First-principles data

| Compound | System | Functional | Remark | Result |
|---|---|---|---|---|
| sinoite (Si2N2O) | diffusion of interstitial vanadium, path: the lowest for long-range travel along one line, charge +2 | DFT (r2SCAN) | a rival form or path lies close; the supercell may bias an open shell's anisotropy; not checked against measurements | rate of change of the diffusion barrier with equibiaxial tensile strain in the (001) plane -113 meV/%; dE_m/dε (uniaxial stress ∥ [100], tensile ε > 0) 11 meV/% |
| hafnon (HfSiO4) | diffusion of interstitial Mo, path: the lowest for long-range travel along one line, charge +2 | DFT-PBEsol | the supercell may bias an open shell's anisotropy; not checked against measurements | rate of change of the diffusion barrier with equibiaxial tensile strain in the (001) plane -121 meV/%; smallest signed change in migration barrier per unit tensile strain over all orientations, uniaxial stress along [100] -71 meV/%; maximum strain derivative of the migration barrier over orientations, uniaxial stress along [100] (tensile strain positive) -44 meV/% |